Computed values

NbPt$_3$ (Pm$\bar{3}$m, #221), +0.5% (001) biaxial strain
functional: PBEsol
remark: without LO-TO splitting
ω$_{max}$(Γ): 168 cm-1

NiAgIn$_4$ (P4/mmm, #123)
functional: HSE06
remark: without LO-TO splitting
ω$_{max}$(Γ): 184 cm-1

Cu$_3$Ni$_3$Sn$_2$ (Fmmm, #69), +1.5% (100) biaxial strain
functional: PBEsol
remark: without LO-TO splitting
ω$_{max}$(Γ): 250 cm-1

Cs$_2$KCoH$_6$ (Fm$\bar{3}$m, #225)
functional: LDA
remark: without LO-TO splitting
ω$_{max}$(Γ): 1799 cm-1

Ba6MgZnSe8 (R32)
functional: PBEsol
remark: without LO-TO splitting
ω$_{max}$(Γ): 366 cm-1

ZnCd$_4$S$_2$Se$_3$ (Imm2, #44)
functional: r²SCAN
remark: without LO-TO splitting
ω$_{max}$(Γ): 286 cm-1

MgLaNi$_2$Ge$_2$ (P$\bar{3}$m1, #164)
functional: PET-OMat-S (machine-learned potential)
remark: without LO-TO splitting
ω$_{max}$(Γ): 306 cm-1

CaAgP (P6$_3$/mmc, #194)
functional: PBEsol
remark: without LO-TO splitting
ω$_{max}$(Γ): 274 cm-1